Calculated properties

Calculations on an O vacancy with 2 H atoms added near the interface between amorphous Al₂O₃ and β-Ga₂O₃(2̄01) (d_int = 3.1 Å (in a-Al₂O₃, from interface #1)) with TASK (remark: one site in one model; shallow levels aren't counted; the passivant doesn't stay bonded at the defect; its depth differs with its charge) yield a favored defect charge state with the Fermi level at E_V of β-Ga₂O₃ of 4 e and a stable charge with the Fermi level at the CBM of β-Ga₂O₃ of 2 e.